Calculated properties

NbW3Si8 (Cmmm); PBEsol; a-axis length: 4.549 Å; b-axis lattice constant: 7.903 Å; c: 9.089 Å; ρ: 8.833 g/cm^3; average nearest-neighbor distance ⟨d<sub>NN</sub>⟩: 2.616 Å; shortest bond length from Si to its first coordination sphere: 2.604 Å
Zn<sub>3</sub>InAlO<sub>6</sub> (R3m, No. 160); PBEsol; cell volume per atom: 11 Å³ per atom
Sn<sub>2</sub>SSe (R-3m, No. 166); PBE; Voigt–Reuss–Hill shear modulus: 29.93 GPa; modulus of elasticity (Hill average): 75.09 GPa; elastic stiffness constant C<sub>11</sub>: 88.93 GPa; elastic stiffness constant C<sub>12</sub>: 26.57 GPa; elastic stiffness constant C<sub>13</sub>: 37.97 GPa; elastic stiffness constant C<sub>33</sub>: 75.86 GPa
NbMoS<sub>4</sub>, atomically thin sheet, +0.75% in-plane uniaxial strain perpendicular to the shortest lattice vector; PBEsol; DOS within ~0.2 eV of E<sub>F</sub>: 0.476 states/eV per atom; strain energy: 0.528 meV/atom; 2D uniaxial stress σ (positive in tension): 0.850 N/m
Cs<sub>3</sub>Cl<sub>2</sub>Br (Immm, No. 71); PBE; conduction-band effective mass: 0.41 mₑ
Ge<sub>3</sub>Si<sub>7</sub> (Imm2, No. 44), -1.6% (001) biaxial strain; PET-MAD-S 1.6 (machine-learned potential); cell volume per atom: 21 Å³ per atom
high-temperature tetragonal NbPO<sub>5</sub>, -1% (001) biaxial strain; PET-OMat-S (machine-learned potential); lowest q = 0 optical phonon frequency ν<sub>opt</sub> (minus sign if imaginary): 39.14 cm-1
LaScO<sub>3</sub> (R-3c, No. 167), at 4 GPa; SCAN; conduction-band effective mass: 1.12 mₑ